trigonal Fe₂Al₂Si (P3̄m1) by MACE-MPA-0 (machine-learned potential) → elastic stiffness constant C44 77.17 GPa, VRH Poisson's ratio 0.293, longitudinal sound velocity vl (polycrystalline) 6.948 km/s, polycrystalline shear wave velocity 3.758 km/s, Debye temperature from elastic constants 527.0 K
γ-TaNO, biaxially strained by -0.8% in the (100) plane by r2SCAN (remark: doubtful) → conduction-band effective mass 0.85 m_e
BaCo2Ge (P63/mmc), at 3 GPa by PBEsol → relative volume change -5.476 %
cubic VNi (Pm3̄m) by MS-B86bl → total magnetic moment per atom 1.11 μB per atom
orthorhombic ScInGe (Cmcm) by PBEsol → softest optical mode frequency at q = 0 (negative if unstable) 58.42 cm^-1
tetragonal Rb₂Al₂PbSn (P4mm), shear strain of +6.75% between the [110] and [001] directions by r2SCAN → E_strained − E_unstrained 4.250 meV atom⁻¹, shear stress σs 0.596 GPa
CrVO4-type PVO₄, up-down-up-down spin configuration by PBEsol+U → calculated energy gap 1.97 eV
monoclinic ordered Ga₀.₃₇₅Al₀.₆₂₅As (Cm) by r2SCAN → shortest Al–X distance (X in the first shell) 2.452 angstrom, distance from aluminum to the furthest atom in its first coordination sphere 2.458 angstrom
trigonal W₂Si (P3̄1m), biaxially strained by +2% in the (0001) plane by r2SCAN → near-Fermi-level density of states (DOS, window half-width ≈ 0.2 eV) 0.407 states/eV per atom, E_strained − E_unstrained 8.599 meV atom⁻¹, average in-plane normal stress (+ tensile, − compressive) 3.800 GPa
triclinic C₁₂H₁₆Cl₂AuN₄O₂ (P1̄), pressurized to 8 GPa by rVV10 (remark: doubtful: the average over energy may be far from the value at the Fermi level itself, and can even change the other way) → near-Fermi-level density of states (DOS, window half-width ≈ 0.4 eV) 0.072 states/eV per atom
ReNi2Pd2Cu3 (P4mm) by PET-OMat-S (machine-learned potential) → bulk elastic modulus 180 GPa
CrPt5P (P4/mmm), no spin by PBEsol → near-Fermi-level density of states (DOS, window half-width ≈ 0.4 eV) 1.344 states/eV per atom, total energy with respect to the ferromagnetically initialized calculation 902.5 meV per Cr atom
rhombohedral Cd₆S₅Se (R3m) by Stillinger-Weber (force field) (remark: without LO-TO splitting) → top zone-centre optical mode 379 cm^-1
Ga3AlPSb3 (R3m) by HSE06 (remark: doubtful: it includes the strain energy of another functional's geometry) → ΔHf -0.27 eV per atom
Hf2PtSi2 (C2/m) by PBEsol → calculated energy gap 0.00 eV
YZrGe (I4/mmm) by MS2 (remark: doubtful: it includes the strain energy of another functional's geometry) → ΔHf -0.78 eV per atom
rhombohedral LiLa₂NbO₆ (R3) by PBEsol (remark: doubtful) → conduction-band effective mass 2.04 m_e
trigonal LaGa₂Si₂ (P3̄m1) by SevenNet-0 (machine-learned potential) → V/N 21.5 Å^3/atom
tetragonal Ac₂HfN₂S₂ (I4/mmm) by PBEsol → calculated energy gap 0.88 eV
tetragonal Ir₅Al (P4/mmm) by r2SCAN → V/N 14.6 Å^3/atom
Cd2Ga3AlIn2 (C2/m) by r2SCAN (remark: doubtful: the k-mesh, or the interpolation on it, may be too coarse) → lattice constant a 6.040 angstrom, b-axis length 17.49 angstrom, unit-cell parameter c 4.190 angstrom, conventional unit cell angle β 130.9 degrees
B8P6SbAs (Amm2), -3.6% uniaxial strain along [001], other dimensions held by DD-RSH-CAM → calculated energy gap 1.30 eV
rhombohedral Hf₂Nb₂WC₅ (R3m), biaxially strained by +1.6% in the (0001) plane by r2SCAN → ε⊥ (normal to the (0001) plane) -0.965 %
NiPdIn2 (Pmm2), +0.5% biaxial strain in the (001) plane by r2SCAN → V/N 16.4 Å^3/atom
tetragonal IrCuZnGa (I4̄m2), biaxially strained by +1.2% in the (001) plane by PET-OMat-S (machine-learned potential) → E_strained − E_unstrained 1.443 meV atom⁻¹, average in-plane normal stress (+ tensile, − compressive) 1.278 GPa
cubic W₂CrMn (Fm3̄m), in the unit cell of Nb₂CrMn by r2SCAN → elastic stiffness constant C12 129.7 GPa, elastic stiffness constant C44 92.85 GPa, maximum site-projected spin moment 2.502 μB, VRH Poisson's ratio 0.293, longitudinal sound velocity vl (polycrystalline) 4.715 km/s, polycrystalline shear wave velocity 2.551 km/s
trigonal BaZnBiH (P3m1) by PBEsol → calculated density 7.260 g/cm3, avg. NN distance rNN 2.209 angstrom, lattice constant a 4.606 angstrom, unit-cell parameter c 5.138 angstrom, mean bond length between the Ba site and its 3 nearest neighbours 2.685 angstrom
hexagonal Sc₃Hf₃MnTeSe (P6̄), antiferromagnetic order between adjacent (101̄0) planes by HSE06 → calculated energy gap 0.00 eV
rhombohedral NiCr₂SnO₆ (R3), biaxially strained by -1.5% in the (112̄0) plane by PBEsol → total magnetic moment per atom 0.40 μB per atom
cubic triiron aluminide (Fm3̄m), +0.75% axial strain in the [110] direction by r2SCAN (remark: doubtful: the cells may differ in a second way, such as a distortion that only some of them made, so their differences needn't come from the stated change) → V/N 12.0 Å^3/atom
BaSc2Te4O12 (P-1) by PBEsol → calculated Eg^dir 3.397 eV
rhombohedral GaBiSe₂ (R3̄m) by LDA → elastic stiffness constant C44 50.69 GPa, VRH Poisson's ratio 0.228, longitudinal sound velocity vl (polycrystalline) 3.571 km/s, polycrystalline shear wave velocity 2.121 km/s, Debye temperature from elastic constants 238.5 K